V migration by the interstitial mechanism in wurtzite AlN (space group P63mc) (path: the lowest for long-range travel within one plane, charge +2) was studied in PBEsol (remark: depends on the cell's size; a rival form or path lies close; the supercell may bias an open shell's anisotropy; not checked against measurements), where its strain derivative of the migration barrier for biaxial strain in the (001) plane (tensile positive) equals 85 meV/%, its min. dE_m/dε over orientations (uniaxial stress ∥ [100], tensile ε > 0) equals 22 meV/% and its maximum strain derivative of the migration barrier over orientations, uniaxial stress along [100] (tensile strain positive) equals 34 meV/%.

Within scalar-relativistic r2SCAN, the In + W system (two neutral atoms in free space) (lowest electronic state found, relative to the separate atoms) (remark: not checked against measurements) is found to have an interaction energy ΔE_int at 0.4 Å of 8047.4 eV, an interaction energy ΔE_int at 0.45 Å of 5550.2 eV, an interaction energy ΔE_int at 0.5 Å of 3939.1 eV, an interaction energy ΔE_int at 0.6 Å of 2140.2 eV, an interaction energy ΔE_int at 0.7 Å of 1225.6 eV and an interaction energy ΔE_int at 0.8 Å of 718.4 eV.

the gas-phase reaction MoO2Br2 + C6H5OH → MoO2(OC6H5)Br + HBr (second reactant: a molecular model of a phenolic hydroxyl; surface modeled: an oxidised carbon mask, or a resist) was studied in r2SCAN-D4//ωB97X-D3(BJ) (remark: not checked against measurements), where its activation enthalpy at 298 K relative to the separated reactants on the singlet surface equals 37.2 kJ/mol.

Within r2SCAN, MgRh6P4 (space group P-6m2) (r2SCAN structure) is found to have an average Fermi velocity of 3.33 ×10⁵ m/s.

Within r2SCAN+rVV10, the reaction HCl(g) → HCl(surface, split or whole) on initially bare rutile TiO2(110), after adsorbing 2.6 HCl per nm² (1.15 nm² cell) (remark: not checked against measurements; sensitive to the slab's thickness) is found to have a mean energy of reaction for building up this coverage from zero of -1.39 eV and an average reaction energy from 1.7 per nm² to this coverage of -1.19 eV.

Within r2SCAN-D4/SMD//B3LYP-D4 with 12 explicit outer waters, the aqueous equilibrium [Bi(H2O)8]³⁺ + C6H5O7³⁻ ⇌ [Bi(C6H5O7)(H2O)4] + 4 H2O (ligand, in any protonation state: citrate) (remark: the same calculation in ωB97M-V/SMD missed its lab check; the method's mean absolute error on like measurements is 1.9 log units) is found to have a log10 of the stability constant at 25 °C of 19.0.

Within harmonic transition-state theory on RPBE//rev-vdW-DF2, SiHI2* → SiI2* + H* on the Si-terminated C54-TiSi2(111) surface is found to have a log10 k_fwd (s⁻¹) at 200 °C of 10.4, a log10 k_fwd (s⁻¹) at 300 °C of 10.8, a log10 k_fwd (s⁻¹) at 400 °C of 11.1 and a log10 of the reverse rate constant in s⁻¹ at 300 °C, per site at unit coverages of 10.5.

AlH(CH3)Cl* → AlHCl* + CH3* on Al-terminated RuAl(100) was studied in rev-vdW-DF2 (remark: this method puts whole depositions too far uphill), where its reaction energy at infinite separation of the adsorbed species equals 0.54 eV.

Within r2SCAN + T-matrix and Boltzmann transport, a substitutional tellurium atom in diamond-cubic Ge (charge +2, no free-carrier scattering) (remark: this method missed its lab check on dopants that give free carriers) is found to have a lattice thermal conductivity κL (300 K, 1e17 defects/cm³) of 60.3 W/(m K), a lattice component of the thermal conductivity at 300 K with 1 × 10¹⁸ defects per cm³ of 60.0 W/(m K), a phononic thermal conductivity at 300 K with 1 × 10¹⁹ defects per cubic centimetre of 57.2 W/(m K), a κL at 300 K with 1 × 10²⁰ defects/cm³ of 43.5 W/(m K) and a lattice thermal conductivity (LTC) with 1 × 10^21 defects/cm^3 at T = 300 K of 21.3 W/(m K).

Cr on B's site in zinc-blende BP (space group F-43m) (charge +1, 2 unpaired electrons, no free-carrier scattering, 1e20 defects/cm³, 300 K, relaxation-time approximation) was studied in HSE06 (partly with r2SCAN force constants) + T-matrix and Boltzmann transport (remark: the same calculation in r2SCAN missed its lab check on dopants that give free carriers; leaves out scattering by the defect's spin or reorientation; from a small supercell, whose images affect the defect strongly), where its 50% accumulation frequency of the lattice thermal conductivity equals 3.0 THz and its Λph at 50% cumulative κph equals 340 nm.

Within r2SCAN+rVV10//rev-vdW-DF2, Mo(NH)(PF3)2* dissociation to MoN(PF3)2* and H* on the Mo/N termination of β-Mo2N(001) (remark: the same calculation in rev-vdW-DF2 missed its lab check) is found to have an activation energy (Ea) relative to the adsorbed reactant state of 1.26 eV.

O diffusion along the coincidence interface of Mo(110) with Ta-terminated WC-type TaN(0001) (matched at 15:14 surface cells, rotated by 0.4°, TaN strained by 1.4% and -0.7%) was studied in RPBE (remark: the same calculation in r2SCAN missed its lab check; an idealized interface; the saddle lies below the minimum in this method, so it's no true barrier), where its change in diffusion activation energy from bulk to boundary (direction of lowest activation energy) equals 1.64 eV and its activation energy of the triple product sδD_gb minus that of bulk diffusion (easiest direction) equals -0.69 eV.